DFT results

Q: What does r²SCAN+U give for monoclinic strontium cobalt tungstate?
A: The n(Co 3d) per atom summed over filled states is 7.2, the normalized first moment of the occupied Co 3d projected density of states about the VBM is -2.52 eV, the n(W 5d) per atom summed over filled states is 3.0, the normalized first moment of the occupied W 5d projected density of states about the VBM is -4.90 eV, the n(O 2p) per atom summed over filled states is 5.1 and the normalized first moment of the occupied O 2p projected density of states about the VBM is -2.92 eV.

Task: estimate the r²SCAN+rVV10 result for C5H3Cl2NS5 (space group P-1).
Answer: n(S 3p) per atom summed over filled states 3.8, normalized first moment of the occupied S 3p projected density of states about the VBM -3.08 eV, n(Cl 3p) per atom summed over filled states 5.0 and normalized first moment of the occupied Cl 3p projected density of states about the VBM -4.04 eV

Task: estimate the r²SCAN+U result for RbNiSbF6 (space group P3, #143).
Answer: n(Sb 5p) per atom summed over filled states 1.1, normalized first moment of the occupied Sb 5p projected density of states about the VBM -4.47 eV, n(F 2p) per atom summed over filled states 5.7 and normalized first moment of the occupied F 2p projected density of states about the VBM -3.58 eV

Task: estimate the r²SCAN result for Ba2Ga5Sn3 (space group C2/c, #15).
Answer: n(Ba 5p) per atom summed over filled states 5.9, Ba 5p-band center vs. E_F (occupied states) -14.31 eV, n(Ga 4s) per atom summed over filled states 1.2, Ga 4s-band center vs. E_F (occupied states) -6.35 eV, n(Ga 4p) per atom summed over filled states 2.2 and Ga 4p-band center vs. E_F (occupied states) -3.50 eV

Task: estimate the r²SCAN result for Sr(AsF6)(BF4) (space group Pnma, #62).
Answer: n(F 2p) per atom summed over filled states 5.6 and normalized first moment of the occupied F 2p projected density of states about the VBM -1.97 eV

Q: What does r²SCAN give for SrCu2GaAl (space group Imm2, #44)?
A: The n(Al 3p) per atom summed over filled states is 2.6 and the Al 3p-band center vs. E_F (occupied states) is -2.72 eV.

Task: estimate the r²SCAN+U result for KPb2UBr8 (space group P2/m, #10).
Answer: n(K 3p) per atom summed over filled states 6.0, normalized first moment of the occupied K 3p projected density of states about the VBM -13.72 eV, n(Pb 6s) per atom summed over filled states 2.0, normalized first moment of the occupied Pb 6s projected density of states about the VBM -8.12 eV, n(Pb 6p) per atom summed over filled states 1.3 and n(U 6d) per atom summed over filled states 1.7

Q: What does r²SCAN give for LaRh6Sn3Si (space group P-6m2)?
A: The n(Sn 5s) per atom summed over filled states is 1.3, the Sn 5s-band center vs. E_F (occupied states) is -8.00 eV, the n(Sn 5p) per atom summed over filled states is 2.6, the Sn 5p-band center vs. E_F (occupied states) is -3.44 eV, the n(Si 3p) per atom summed over filled states is 2.6 and the Si 3p-band center vs. E_F (occupied states) is -4.39 eV.

Q: What does r²SCAN+rVV10 give for C20H28CuNa2O26 (space group C2/m, #12)?
A: The n(O 2p) per atom summed over filled states is 4.8 and the normalized first moment of the occupied O 2p projected density of states about the VBM is -4.51 eV.

Task: estimate the r²SCAN+rVV10 result for Tl2Ac2ZrSe6 (space group C2/m, #12).
Answer: n(Tl 6s) per atom summed over filled states 1.9, normalized first moment of the occupied Tl 6s projected density of states about the VBM -4.45 eV, n(Tl 6p) per atom summed over filled states 0.9, n(Ac 6d) per atom summed over filled states 1.8, n(Ac 5f) per atom summed over filled states 0.4 and normalized first moment of the occupied Ac 5f projected density of states about the VBM -2.45 eV

Task: estimate the r²SCAN+U result for CoMnGaO4 (space group P4_122, #91).
Answer: n(Ga 4p) per atom summed over filled states 0.7, normalized first moment of the occupied Ga 4p projected density of states about the VBM -5.54 eV, n(O 2p) per atom summed over filled states 5.1 and normalized first moment of the occupied O 2p projected density of states about the VBM -4.31 eV

Task: estimate the r²SCAN+rVV10 result for Sr2CaS3 (space group Immm, #71).
Answer: n(S 3p) per atom summed over filled states 5.5 and normalized first moment of the occupied S 3p projected density of states about the VBM -1.20 eV